Simulation summary

At the vdW-DF2 level, tetragonal GaZn2Au (#123) (remark: doubtful: it relaxed to a cell whose proportions differ from the given one's by over 8%) shows a lowest ω_opt(Γ) (< 0 if imaginary) of -34.11 cm-1.
According to HSE06, a (11-20)-oriented trigonal InAg3Mg2 surface (#164) (7.0 Å slab) has a work function φ of 4.17 eV.
According to GGA-PBEsol, Zn substituting for Al in Nb3Al2C (P4132) (1 in 8) has a substitution energy E_sub of 0.29 eV.
At the r²SCAN+rVV10 level, a manganese substitutional on silicon in ε-cobalt monosilicide (1 of 16 replaced) shows a net spin magnetization integrated over the cell of 7.092 μB and a maximum spin magnetic moment on a single atom of 3.614 μB.
As measured, Fe2O3 (R-3c) has a saturation moment per atom of 0.002 μB (α (hematite), in a saturating field, along perpendicular to [111], weak ferromagnetic moment of canted antiferromagnet). At the AM05 level, alpha-iron sesquioxide (#167) shows a magnetic moment per atom of 1.45 μB per atom.
At the BEEF-vdW level, a sodium substitutional on silicon in AlB2-type yttrium disilicide (Na doping level: 4.17%) shows a density of states within about 0.4 eV of the Fermi energy of 0.473 states/eV per atom.
According to MS0, BaSr2V2O8 (R3m) (remark: doubtful: it includes the strain energy of another functional's geometry) has an enthalpy of formation of -3.04 eV atom⁻¹.
According to DD-r²SCANH, a mercury substitutional on gallium (site 2 of 3) in trigonal ordered In0.625Ga0.375Se0.625S0.375 (#156) (Hg doping level: 11.1%) (remark: doubtful) has a net spin magnetization integrated over the cell of 1 μB.
According to PET-OMAD-S (machine-learned potential), monoclinic Sn16Au2PdAg (#3) has a cell volume per atom of 24.5 Å3/atom.
According to EAM (force field), the (110) surface of Co4Pt5Cu (P4/mmm) (7.6 Å film) has a surface energy σ of 2.54 J/m^2.
At the LDA level, Sn substituting for Al in CaAuAl (P4/nmm) (1 in 8) shows a density of states within about 0.4 eV of the Fermi energy of 0.451 states/eV per atom.
At the HSE06 level, triclinic VZr4CN4 (#1) shows a density of states within about 0.4 eV of the Fermi energy of 0.313 states/eV per atom.
According to HSE06, a (101) film of Cu3AgPd2 (≈8-Å-thick layer, film plane {310} in the underlying cubic frame, outermost Cu exchanged for Au) has a density of states within about 0.2 eV of the Fermi energy of 0.194 states/eV per atom.
At the HSE06 level, a (110)-oriented cubic IrRaNaH6 surface (#216) (8.4 Å slab) (remark: doubtful: the cells may differ in a second way, such as a distortion that only some of them made, so their differences needn't come from the stated change) shows an electron affinity of 1.43 eV.
According to GGA-PBEsol, the (11-20) surface of rhombohedral Ba2N (dibarium nitride) (#166) (5.9 Å slab) has a surface energy σ of 0.40 J/m^2.
At the LDA level, a (11-20)-oriented hexagonal InSc4C2S surface (#187) (6.7 Å slab) shows a density of states within about 0.2 eV of the Fermi energy of 0.324 states/eV per atom.
At the r²SCAN level, Co substituting for Hf in Hf2Si (I4/mcm) (1 in 16) shows a density of states within about 0.4 eV of the Fermi energy of 0.505 states/eV per atom, a spin polarisation of the electronic states near the Fermi level of 3.91 %, a net spin magnetization integrated over the cell of 2.484 μB and a maximum spin magnetic moment on a single atom of 1.819 μB.
At the GGA-PBEsol level, a (11-20)-oriented rhombohedral ordered Sn0.25Ge0.75 surface (#148) (5.2 Å slab) shows a surface energy σ of 0.59 J/m^2.
According to SevenNet-0 (machine-learned potential), a (11-20)-oriented trigonal PdCs2TeO6 surface (#164) (12.8 Å slab) has a surface energy σ of 0.16 J/m^2.
At the GGA-PBEsol level, a neutral carbon vacancy (site 1 of 2) in rhombohedral TaTiC (#160) (24-atom simulation cell, with respect to the elemental phases) shows a formation energy E_f of 2.63 eV.
According to r²SCAN+D4, rhombohedral Cd8LuS9 (#160) (well-separated dopants) (remark: doubtful) has a pair association energy (negative favors association) of 0.310 eV.
According to r²SCAN, a neutral rhodium-on-germanium antisite defect (4-fold site) in tetragonal ZnRh4La2Ge3 (#115) (30-atom simulation cell, with respect to the elemental phases) has a formation energy E_f of 1.10 eV.
At the r²SCAN+SOC level, the (11-20) surface of YAuSi (P-6m2) (10.7 Å film) shows a surface energy σ of 1.56 J/m^2.
At the TM level, a (010)-oriented orthorhombic TlCNS surface (#57) (6.7 Å slab) shows an electron affinity of 3.45 eV.
At the PET-OMAD-S (machine-learned potential) level, monoclinic TiZn2Cu4GeS8 (#6) shows an aggregate shear-wave velocity V_S of 2.574 km/s and a Debye temperature from elastic constants of 327.1 K.
According to HSE06, the (001) surface of MgHfSb (P4/nmm) (22.0 Å film) has a theoretical energy gap of 0.00 eV.
At the r²SCAN level, trigonal Al3Cu2RhZr3 (#157) shows a lattice parameter along the a axis of 6.565 Å and a c of 4.046 Å.
According to LDA, a (10-10)-oriented trigonal FeMg2BaH8 surface (#164) (7.8 Å slab) has a surface energy σ of 0.61 J/m^2.
At the r²SCAN level, a (10-10)-oriented hexagonal Ni5Cr surface (#189) (3.7 Å slab) (remark: doubtful) shows a work function φ of 4.28 eV.
According to AM05, a neutral zinc vacancy (5-fold site) in triclinic WZn2CuO6 (#1) (30-atom simulation cell, with respect to the elemental phases) (remark: doubtful: it includes the strain energy of another functional's geometry) has a formation energy E_f of 3.76 eV.
At the GGA-PBEsol level, a tantalum substitutional on scandium (8-fold site) in tetragonal Ir5Sc4Y (#123) (1 of 16 replaced) shows a substitution energy E_sub of 1.05 eV.
According to PET-OMAD-S (machine-learned potential), hexagonal Al3CuY3Ge2 (#189) has a cell volume per atom of 19.1 Å3/atom.